## N at the symmetric Σ3 (111)[1-10] tilt GB in body-centered cubic Mo, interstitial site, solute coverage 5.82 atoms/nm²
r2SCAN results
min. N-Mo interatomic distance, d_min: 2.09 Å
Q_Bader of solute N: -1.52 e
change in grain boundary normal expansion with respect to the clean boundary: 0.14 Å